Calculated properties

Crystal	Space group	System	Theory	Remark	Result
Ag₅HfMg₄	P4/mmm, tetragonal	(110) surface, 9.0 Å thick film	HISS	-	E_vac − E_F 4.00 eV
CoRhHfSc	F4̄3m, cubic	-	GGA-PBEsol	-	near-Fermi-level density of states (DOS, window half-width ≈ 0.2 eV) 0.752 states/eV per atom; average Fermi velocity 4.150 10⁵ m/s; spin polarization around the Fermi energy 1.45 %; Hill-averaged shear modulus G_H 45.45 GPa; VRH Young's modulus 124.4 GPa; C11 198.0 GPa
AlGaCu	P4/nmm, tetragonal	-	GAM	-	near-Fermi-level density of states (DOS, window half-width ≈ 0.2 eV) 0.276 states/eV per atom
Al₅Ni₄Ti	P4/mmm, tetragonal	Ni-site Co (site 2 of 2), sublattice concentration 1/16	r²SCAN	-	near-Fermi-level density of states (DOS, window half-width ≈ 0.4 eV) 0.511 states/eV per atom
SnCoSc₂O₆	R3, rhombohedral	O-site P (site 1 of 2), sublattice concentration 1/24	GGA-PBEsol	doubtful	computed largest energy gap near the Fermi level 0.232 eV
AuCo₂Te₄	I4₁/amd, tetragonal	Te-site Se, sublattice concentration 1/16	WC	doubtful: it includes the strain energy of another functional's geometry	ΔE_sub -0.14 eV
NaBTiO₄	I4̄, tetragonal	B-site Cd, sublattice concentration 1/5	RS-DDH	-	net spin magnetisation per cell 1 Bohr magnetons; largest on-site spin moment 0.089 Bohr magnetons
Sc3GaN4	C2/m	(010) surface, 7.8 Å film	HSE12+SOC	-	computed minimum direct band gap 2.189 eV
BiPdMg₂	P4/mmm, tetragonal	Mg-site Zn, sublattice concentration 1/16	vdW-DF-cx	doubtful: it includes the strain energy of another functional's geometry	ΔE_sub 0.49 eV
Ag₄Au₅	I4/mmm, tetragonal	-	HSE	-	computed band-gap energy 0.00 eV
MoTa₂N₃	P6̄m2, hexagonal	(112̄0) surface, 5.8 Å thick film	HISS	-	E_vac − E_F 4.69 eV
Ta₃BaK₂O₉	P3̄m1, trigonal	neutral interstitial Ba, calculated in a cell of 30 atoms	rVV10	-	near-Fermi-level density of states (DOS, window half-width ≈ 0.4 eV) 0.193 states/eV per atom
W₂Nb₄Si₃Ge	Amm2, orthorhombic	-	vdW-DF3-opt1	-	near-Fermi-level density of states (DOS, window half-width ≈ 0.4 eV) 0.599 states/eV per atom; formation energy referenced to the P4/mbm phases of Nb₂WSi₂ and Nb₂WGe₂ 0.331 meV per atom
AlRu₄TaTi₂	R3m, rhombohedral	Ta-site Nb, sublattice concentration 1/4	r²SCAN+SOC	-	near-Fermi-level density of states (DOS, window half-width ≈ 0.4 eV) 0.135 states/eV per atom
InV₄Nb	F4̄3m, cubic	neutral Nb-site vacancy, 24-atom host supercell, chemical potentials taken from the elemental phases	GGA-PBEsol	-	formation energy 3.28 eV
LiCuNb2Se6	R3	-	HSE	-	computed band-gap energy 0.69 eV